Simulation summary

(CH$_3$)$_3$CNH$_2$ on CH$_2$CHCH$_2$-precovered Ru(0001) (2.9 CH$_2$CHCH$_2$/nm²) (cell cross-section 1.02 nm^2) was studied in rev-vdW-DF2, where its d(N_ads–Ru_surf), shortest equals 2.28 Å, its maximum C–C bond distance in the adsorbate equals 1.54 Å and its intra-adsorbate C–N bond length equals 1.50 Å.
Within rev-vdW-DF2, N(CH$_3$)$_3$* on Al/Ru-terminated RuAl(110) is found to have a d(N_ads–Ru_surf), shortest of 2.36 Å and a r$_{max}$(C–N), adsorbate-internal bonds of 1.49 Å.